DFT results

| compound | space group | method | result |
|---|---|---|---|
| CoAs2O4 | P42/m | r2SCAN+U | mean phonon frequency ⟨ω⟩ for Co atoms 215 cm^-1; mean phonon frequency ⟨ω⟩ for As atoms 226 cm^-1; mean phonon frequency ⟨ω⟩ for O atoms 428 cm^-1 |
| MnOF | Imma | r2SCAN+U | mean phonon frequency ⟨ω⟩ for Mn atoms 281 cm^-1; mean phonon frequency ⟨ω⟩ for O atoms 450 cm^-1; mean phonon frequency ⟨ω⟩ for F atoms 287 cm^-1 |
| AlMgON | Pca21 | DFT (r2SCAN) | mean phonon frequency ⟨ω⟩ for Mg atoms 351 cm^-1; mean phonon frequency ⟨ω⟩ for Al atoms 442 cm^-1; mean phonon frequency ⟨ω⟩ for O atoms 463 cm^-1; mean phonon frequency ⟨ω⟩ for N atoms 610 cm^-1 |
| SnRhCa2O6 | P21/c | DFT (r2SCAN) | mean phonon frequency ⟨ω⟩ for Ca atoms 215 cm^-1; mean phonon frequency ⟨ω⟩ for Rh atoms 259 cm^-1; mean phonon frequency ⟨ω⟩ for Sn atoms 207 cm^-1; mean phonon frequency ⟨ω⟩ for O atoms 412 cm^-1 |
| Al5O8 | P63mc | DFT (r2SCAN) | average phonon frequency ⟨ω⟩ 465 cm^-1; first-moment Debye temperature 893 K; widest phononic band gap 34 cm^-1; zero-point energy (ZPE) 86.6 meV per atom; mass-specific isochoric heat capacity at 298 K 0.819 J g⁻¹ K⁻¹ |
| Li2Pt(OH)6 | P-3 | r2SCAN+rVV10 | mean phonon frequency ⟨ω⟩ for Li atoms 338 cm^-1; mean phonon frequency ⟨ω⟩ for Pt atoms 184 cm^-1; mean phonon frequency ⟨ω⟩ for O atoms 441 cm^-1; mean phonon frequency ⟨ω⟩ for H atoms 1709 cm^-1 |
| CaCrO4 | I41/a | DFT (r2SCAN) | mean phonon frequency ⟨ω⟩ for Ca atoms 186 cm^-1; mean phonon frequency ⟨ω⟩ for Cr atoms 444 cm^-1; mean phonon frequency ⟨ω⟩ for O atoms 444 cm^-1 |
| SnIn2ZnSb4 | I-42m | r2SCAN+rVV10 | average phonon frequency ⟨ω⟩ 123 cm^-1; first-moment Debye temperature 236 K; widest phononic band gap 0 cm^-1; zero-point energy (ZPE) 22.8 meV per atom; mass-specific isochoric heat capacity at 298 K 0.214 J g⁻¹ K⁻¹ |
| RuScSrO6 | P312 | DFT (r2SCAN) | average phonon frequency ⟨ω⟩ 333 cm^-1; first-moment Debye temperature 639 K; widest phononic band gap 68 cm^-1; zero-point energy (ZPE) 62.0 meV per atom; mass-specific isochoric heat capacity at 298 K 0.533 J g⁻¹ K⁻¹ |
| MnCs3O3 | P-1 | r2SCAN+U | mean phonon frequency ⟨ω⟩ for Cs atoms 70 cm^-1; mean phonon frequency ⟨ω⟩ for Mn atoms 257 cm^-1; mean phonon frequency ⟨ω⟩ for O atoms 317 cm^-1 |
| A15 AlV3 | - | DFT (r2SCAN) | mean phonon frequency ⟨ω⟩ for V atoms 192 cm^-1; mean phonon frequency ⟨ω⟩ for Al atoms 309 cm^-1 |
| RhCr2Ag2S6 | C2/m | DFT (r2SCAN) | average phonon frequency ⟨ω⟩ 222 cm^-1; first-moment Debye temperature 425 K; widest phononic band gap 7 cm^-1; zero-point energy (ZPE) 41.2 meV per atom; mass-specific isochoric heat capacity at 298 K 0.398 J g⁻¹ K⁻¹ |
| ZrSn2 | Fddd | DFT (r2SCAN) | mean phonon frequency ⟨ω⟩ for Zr atoms 154 cm^-1; mean phonon frequency ⟨ω⟩ for Sn atoms 118 cm^-1 |
| InZnPS | R3m | DFT (r2SCAN) | mean phonon frequency ⟨ω⟩ for Zn atoms 130 cm^-1; mean phonon frequency ⟨ω⟩ for In atoms 128 cm^-1; mean phonon frequency ⟨ω⟩ for P atoms 314 cm^-1; mean phonon frequency ⟨ω⟩ for S atoms 237 cm^-1 |
| ZnSb2F12 | P-1 | r2SCAN+rVV10 | mean phonon frequency ⟨ω⟩ for Zn atoms 184 cm^-1; mean phonon frequency ⟨ω⟩ for Sb atoms 245 cm^-1; mean phonon frequency ⟨ω⟩ for F atoms 329 cm^-1 |
| Cu2HgGeSe3S | Cm | DFT (r2SCAN) | average phonon frequency ⟨ω⟩ 150 cm^-1; first-moment Debye temperature 288 K; widest phononic band gap 45 cm^-1; zero-point energy (ZPE) 27.9 meV per atom; mass-specific isochoric heat capacity at 298 K 0.282 J g⁻¹ K⁻¹ |